Simulation summary

According to optB86b-vdW on r²SCAN geometries, interstitial silicon (Si_i) diffusion in Mo2N (dimolybdenum nitride) (space group No. 141) (remark: not checked against measurements; the host's order may not be its lowest; the perfect host can distort, which makes this less sure; a lower, rearranged form of the interstitial may be missing; a lower, disordered structure isn't counted) has a migration barrier (within the (001) plane) of 1.70 eV, a migration barrier (in all three dimensions) of 2.15 eV and a solution energy at the highest saddle (against bulk Si) of 4.92 eV.
At the PBEsol on r²SCAN geometries level, Ta migration by the interstitial mechanism in ZrN (space group Fm-3m) (remark: not checked against measurements) shows a migration barrier (in all three dimensions) of 1.10 eV and a solution energy at the highest saddle (against bulk Ta) of 11.91 eV.
According to HSE06 on r²SCAN geometries, Si migration by the vacancy mechanism in TiC (space group Fm-3m) (on Ti's site, paired with a vacancy of Ti) (remark: not checked against measurements; an upper bound; a lower path may be missing; a hybrid on so coarse a k-mesh is unreliable in a metal; activation energies built on it missed their lab check) has a migration barrier (in all three dimensions) of 5.08 eV.
At the r²SCAN level, Li migration by the interstitial mechanism in TaC (space group Fm-3m) (remark: not checked against measurements) shows a migration barrier (in all three dimensions) of 1.84 eV and a solution energy at the highest saddle (against bulk Li) of 6.27 eV.
According to r²SCAN, aluminum-on-platinum-site plus platinum monovacancy pair in PtAl (space group No. 198) (remark: this method missed its lab check on diffusion in compounds) has a migration barrier of 2.52 eV and an activation energy of diffusion, formation plus migration (stoichiometric crystal at 300 °C) of 6.40 eV.
According to RPBE+D4, diffusion of the Al self-interstitial in bulk θ-CuAl2 (remark: the same calculation in r2SCAN missed its lab check; the defect's lowest form includes an antisite, and might come apart) has a migration barrier of 0.89 eV.
According to GGA-PBEsol, interstitial Lu in LuSi (space group Cmcm) (remark: the same calculation in r2SCAN missed its lab check on diffusion in compounds; its lowest form is Lu on Si's site plus Si interstitial) has a migration barrier (along c) of 1.18 eV, an activation energy of diffusion, formation plus migration (along c, stoichiometric crystal at 300 °C) of 7.56 eV and a migration barrier counted from the lowest metastable state on its path (along c) of 1.13 eV.
According to GGA-PBEsol, Si_ad on Si-terminated C40-VSi2(10-12) (lowest-energy termination, no surface reconstruction) (remark: the same calculation in r2SCAN missed its lab check on pure metals' adatoms; uses lower magnetic states in which it wasn't relaxed; this ideal face wouldn't be stable in equilibrium) has a migration barrier (along [010]) of 0.81 eV and a migration barrier counted from the lowest metastable state on its path (along [010]) of 0.64 eV.
At the PBEsol on r²SCAN geometries level, cobalt diffusing by the vacancy mechanism in Ta2AlC (space group No. 194) (on the Al sublattice, in a pair with one Al vacancy) (remark: not checked against measurements; a lower path may be missing; activation energies built on it missed their lab check) shows a migration barrier (within the (001) plane) of 0.71 eV and a top of the highest hop in which the guest moves (above the lowest guest-vacancy pair) of 0.71 eV.
According to PBEsol on r²SCAN geometries, interstitial ruthenium (Ru_i) diffusion in Ti5Si3 (pentatitanium trisilicide) (space group No. 193) (remark: not checked against measurements) has a migration barrier (along [001]) of 0.42 eV, a migration barrier (in all three dimensions) of 3.20 eV and a solution energy at the highest saddle (against bulk Ru) of 1.53 eV.
At the RPBE level, vacancy-mediated silicon diffusion on the rhodium sublattice in Rh (rhodium) (space group No. 225) (path: the lowest for long-range travel) shows a migration barrier of 1.03 eV.
According to r²SCAN, the platinum self-interstitial in Pt2Al3 (space group No. 164) (remark: this method missed its lab check on diffusion in compounds; a lower path may exist) has a migration barrier (along c) of 3.29 eV and an activation energy of diffusion, formation plus migration (along c, stoichiometric crystal at 300 °C) of 4.78 eV.